Computed values

Zr2Ni2GaSb [I-42d] by DFT (PBEsol) => K0 139 GPa
Nb2MoAl9 [Fmmm] by HSE06 hybrid DFT => K0 142 GPa
Ca2AuP [Fm-3m] by PET-OMat-S (machine-learned potential) => K0 52 GPa
Cs2Li2MgZnS4 [C222] by DFT (PBEsol) => K0 31 GPa
Na2Ga2SeTe3 [C2] by SevenNet-l3i5 (machine-learned potential) => K0 21 GPa
Cr3WSb8 [P422] by MACE-MPA-0 (machine-learned potential) => K0 65 GPa
Sn4S7Se [R3m] by PET-OMat-S (machine-learned potential) => K0 37 GPa
BiGaO2S [P4mm] by DFT (PBEsol) => K0 106 GPa
MoRh2 [P63/mmc] by SevenNet-0 (machine-learned potential) => K0 253 GPa
K2GeSnBi2 [P3m1] by r2SCAN meta-GGA => K0 23 GPa
MgSc2Se2Te2 [P1] by PET-OMat-S (machine-learned potential) => K0 18 GPa
ordered Mg0.5Hg0.5Te [P3m1] by WC => K0 42 GPa
Mg2TeO5 [Cmcm] by SevenNet-0 (machine-learned potential) => K0 118 GPa
SrInCuS3 [Cmcm] by PET-OMAD-S (machine-learned potential) => K0 56 GPa
CdNbIr2 [P4/mmm] by HSE06 hybrid DFT => K0 183 GPa
Zn2SnTe4 [I-4] by DFT (PBEsol) => K0 33 GPa
ordered Zn0.25Cd0.75O2 [R-3] by DFT (PBEsol) => K0 128 GPa
AgAuCuZn [Pmmm] by DFT (PBEsol) => K0 142 GPa
CaCo3B2 [P6/mmm] by SevenNet-l3i5 (machine-learned potential) => K0 186 GPa
Co2TaAl3 [Cmmm] by DFT (PBEsol) => K0 170 GPa
Pd3O8 [R-3] by SevenNet-l3i5 (machine-learned potential) => K0 92 GPa
NaIrSe2 [P-3m1] by DFT (PBEsol) => K0 64 GPa
HfWTiN3 [P-3m1] by PET-OMAD-S (machine-learned potential) => K0 293 GPa
Sn3S2Se4 [P3m1] by HSE06+D3(BJ) => K0 41 GPa